First-principles data

With transition-state theory on optB88-vdW//r²SCAN+rVV10 (no better than guessing on published processes), we obtain for the initial uptake of bis(ethylcyclopentadienyl)ruthenium after the inhibitor chlorotrimethylsilane (100 Pa; a full layer wherever it stays) on bare Ru(0001) versus methylated amorphous SiO2 (a model of SiOCH), with 2.8 Si-CH3 and 1.4 OH per nm² (precursor at 10 Pa) (remark: r2SCAN+rVV10 missed its lab check on sticking probabilities; first steps on ideal surfaces, not a film's selectivity; one patch of a glass that a learned potential made; the limits are for a further step that takes 1 s or no time; the slab may have a lower form; this approach missed its lab check on selectivity; uptake on Ru(0001) may be too high; uptake on SiOCH may be too high) a lower bound on the uptake rate on Ru(0001) relative to that on SiOCH at 150 °C, as log10 of 14.4 and an upper limit of the common logarithm of the uptake rate on Ru(0001) divided by that on SiOCH, 150 °C of 18.1. With transition-state theory on optB88-vdW//r²SCAN+rVV10, we obtain for trimethylaluminium adsorbed on a full inhibitor layer of (dimethylamino)trimethylsilane (bound by SiMe3(NMe2) + H* → SiC3H9* + C2H7N; 2.7 per nm²), less one molecule per cell, on amorphous Al2O3 surface bearing 7.2 OH groups per nm² (1.11 nm² cell) (remark: not checked against measurements; one patch of a glass that a learned potential made; the slab has a lower form; with estimated vibrations) an Arrhenius desorption activation energy of the intact molecule at 250 °C of 1.81 eV, a log10 of the rate coefficient for molecular desorption in s⁻¹ at 150 °C of -2.6, a log10 of the rate coefficient for molecular desorption in s⁻¹ at 250 °C of 1.5 and a log10 of the rate coefficient for molecular desorption in s⁻¹ at 350 °C of 4.3. With r2SCAN meta-GGA, we obtain for Be_Ta at the unstable stacking fault along the 1/2[1-11] slip path on (110) in Ta in Im-3m, No. 229 (remark: not checked against measurements) an E_seg at the site nearest the fault plane, negative for binding of -0.262 eV and a Δγ per 1% of sites (dilute random solution estimate) of -10.9 mJ/m². Calculations on Si-Si bond oxidation by peracetic acid in water (Si cluster model SiH2(OH)-SiH3) (3 further explicit waters, etchant at 1 mol/L, multistep oxidation) with r²SCAN-D4/SMD//B3LYP-D4 (remark: this method missed its lab check; in ωB97M-V/SMD it lies below a neighboring minimum, so is no barrier from that side) yield a ΔG(separated reactants → TS1) for Si-O formation with 2 H transfers at 25 °C of 52.3 kJ mol⁻¹. With r²SCAN+rVV10//rev-vdW-DF2, we obtain for an atomic I adlayer on Mo/N-terminated β-Mo2N(001) (1.08 nm² cell) (remark: not checked against measurements) a mean energy of formation per adsorbate from I2(g) at 6.5 per nm² of -2.34 eV. Calculations on a surface Si atom (bonded to 3 Co and 2 Si, and to O of the adsorbate; 0.1 Å above the adsorbate-free surface's top heavy atom) beside intact adsorbed hexafluoroacetylacetone (enol) on clean Si-Co-Si trilayer-terminated CoSi2(111) (coverage 0.91 per nm²) with r²SCAN on r²SCAN+rVV10 geometries yield a ground-state Bader charge of Si of 1.19 e and a Bader charge on Si in the core-hole state, including the charge of the hole of 0.36 e. Calculations on a free-standing (001) film of 3 cation layers cut from polar orthorhombic (Pca21) ZrO2 (polar axis c, with 2 H2O taken up on each face and 1 × (H⁺ taken off on the positive face and H⁺ added on the negative face) per 27 Å² cell) with LDA on r²SCAN+rVV10 geometries (remark: not checked against measurements; sensitive to the arrangement of H) yield a vacuum level difference between the polar faces (positive minus negative) of 0.31 eV. With LAK on r²SCAN geometries, we obtain for an O atom (bonded to 2 In and 1 Zn; 3.24 Å from the defect) at interstitial H (charge -1; as H on metal; nearest metals Ga at 1.6 Å, Zn at 2.9 Å, Ga at 3.2 Å, In at 3.2 Å and Ga at 3.3 Å) in am-InGaZnO4 (remark: such values missed their lab check; a learned potential made the glass; usually not the lowest form at this charge) a ¹⁷O quadrupolar coupling constant C_Q of 5.03 MHz.